1. Pt2AuCu2Pd3 [C2/m]: EAM (force field) polycrystalline transverse sound velocity 1.921 km s⁻¹, Debye temperature derived from elastic moduli 266.5 K
2. Nb2Au, (100) film, about 8 Å thick, with Zr for the outermost Nb: AM05 (remark: doubtful: the average over energy may be far from the value at the Fermi level itself, and can even change the other way) electronic density of states near the Fermi level (within about 0.2 eV) 0.989 states/eV per atom
3. LaAu<sub>6</sub>(100) surface [C2/c, #15], slab thickness = 7.7 Å: DFT-r2SCAN mean nearest-neighbour (NN) spacing 2.760 angstrom, film thickness (nucleus to nucleus) 6.619 angstrom, smallest interatomic separation 2.655 angstrom
4. beta-tridymite SiO2 [P63/mmc]: DFT-PBEsol electron band mass 0.59 m_e; vs experiment: SiO2 (amorphous): electron mass = 0.5 m_e (film, tunnelling effective mass, thermally grown thin oxide, Fowler-Nordheim tunnelling)
5. CrPd2Au6 [C2/m], (010) surface, 7.9 Å film: DFT-HSE06 (remark: not the ground state) magnetic moment per atom 0.53 Bohr magnetons per atom
6. LaPtGa2Al [Imm2]: r²SCAN+SOC electronic density of states near the Fermi level (within about 0.2 eV) 0.443 states/eV per atom
7. Au<sub>2</sub>SnSb(11-20) surface [R3m, #160], slab thickness = 8.3 Å: DFT-PBEsol mean nearest-neighbour (NN) spacing 2.742 angstrom, film thickness (nucleus to nucleus) 6.636 angstrom, smallest interatomic separation 2.688 angstrom
8. WRu [Pmma, #51]: DFT-r2SCAN electronic density of states near the Fermi level (within about 0.4 eV) 1.014 states/eV per atom
9. Cr [Pm-3n], Mo substituting for Cr (14-fold site), 1 in 32: DFT-HSE06 electronic density of states near the Fermi level (within about 0.4 eV) 0.401 states/eV per atom
10. delafossite AgInO<sub>2</sub>, substitutional Re impurity at the Ag site, site fraction 1/7: SOGGA11 (remark: doubtful: a missing or small moment may come from starting with too little spin, or none) net spin magnetisation per cell 0.000 μB, maximum spin magnetic moment on a single atom 0.000 μB
11. Sr<sub>3</sub>Ni<sub>4</sub>Cu<sub>4</sub> [I-42m, #121], substitutional Y impurity at the Sr site, site fraction 1/9: SG4 (remark: doubtful: the average over energy may be far from the value at the Fermi level itself, and can even change the other way) electronic density of states near the Fermi level (within about 0.4 eV) 0.519 states/eV per atom
12. In<sub>5</sub>GaP<sub>4</sub>Sb<sub>2</sub> [Cm, #8]: MACE-MPA-0 (machine-learned potential) enthalpy of formation -0.18 eV/atom
13. Ti<sub>2</sub>Pt<sub>3</sub>Cu<sub>3</sub>(10-10) surface [R32, #155], slab thickness = 10.1 Å: DFT-PBEsol electronic density of states near the Fermi level (within about 0.2 eV) 0.627 states/eV per atom
14. K<sub>3</sub>NO<sub>3</sub> [I4cm, #108]: CAM-B3LYP (remark: doubtful) calculated widest band gap in the vicinity of the Fermi level 4.517 eV
15. NaI<sub>3</sub>O<sub>8</sub> [P-4, #81], substitutional P impurity at the O site (site 4 of 4), 6.25% P-doped: DFT-PBEsol net spin magnetisation per cell 1 μB, maximum spin magnetic moment on a single atom 0.532 μB
16. In<sub>3</sub>GaAlSb<sub>5</sub>(100) surface [Imm2, #44], slab thickness = 4.5 Å: DFT-r2SCAN E<sub>vac</sub> − E<sub>VBM</sub> 5.02 eV